compound & symmetry & system & method & remark & result \\
\hline
PbZn3S4 & P3m1 & on the lattice of CdZn3S4 & MACE-MPA-0 (machine-learned potential) & without LO-TO splitting & top zone-centre optical mode 358 cm⁻¹ \\
Cu3Pd5 & I4/mmm, tetragonal & - & r²SCAN & - & D(E) averaged from about 0.2 eV below to about 0.2 eV above E_F 0.752 states/eV per atom \\
MoS4Ti & P-6m2, hexagonal & +2.25% shear strain between [11-20] and [1-100] & LDA & doubtful & D(E) averaged from about 0.2 eV below to about 0.2 eV above E_F 0.197 states/eV per atom \\
wurtzite zinc monosulfide & - & +3.6% shear strain between [11-20] and [1-100] & GGA-PBE & - & energy difference ΔE with respect to the unstrained lattice 2.528 meV per atom; shear stress τ 1.145 GPa \\
MgP2Sn & R3m, rhombohedral & - & PBE+D3(BJ) & - & volume per atom 24.7 Å³ per atom \\
O7Sr3Zr2 & I4/mmm, tetragonal & - & HSE & - & calculated band gap 4.75 eV \\
Fe3Li2O8Te & P63mc, hexagonal & +1.5% biaxial strain in the (0001) plane & GGA-PBE & - & magnetization M 0.97 μB/atom \\
B3 zinc monoxide & - & -1% biaxial strain in the (111) plane & LDA+U & - & frequency of the lowest Γ-point optical mode (negative values denote imaginary frequencies) 432.9 cm⁻¹ \\
N3Sc2Y & Immm, orthorhombic & - & r²SCAN & - & frequency of the lowest Γ-point optical mode (negative values denote imaginary frequencies) 161.9 cm⁻¹ \\
C (carbon) & - & atomically thin sheet, +1.6% biaxial strain in its plane & r²SCAN & doubtful & work function 4.41 eV \\
Si2CSn & Pmm2 & at 5 GPa & GGA-PBE & - & D(E) averaged from about 0.2 eV below to about 0.2 eV above E_F 0.236 states/eV per atom; ⟨v_F⟩ 8.879 10⁵ m/s \\
cubic perovskite PbSnO3 & Pm-3m & - & GGA-PBE & doubtful & frequency of the lowest Γ-point optical mode (negative values denote imaginary frequencies) -111.7 cm⁻¹ \\
MoReSe4 & - & sheet, -1% biaxial strain in its plane & LDA & - & D(E) averaged from about 0.2 eV below to about 0.2 eV above E_F 0.386 states/eV per atom; energy difference ΔE with respect to the unstrained lattice 2.735 meV per atom; mean in-plane stress (σ_xx + σ_yy)/2 (negative in compression) -1.346 N/m \\
CaO6PbZr2 & P4/mmm, tetragonal & - & GLLB-SC & - & calculated band gap 5.64 eV \\
Ga4Sb3As & P-43m & +2% uniaxial strain along [001] & SevenNet-l3i5 (machine-learned potential) & - & volume per atom 28.2 Å³ per atom \\
TaNb2Bi3 & Cm & - & GGA-PBE & - & volume per atom 23.3 Å³ per atom \\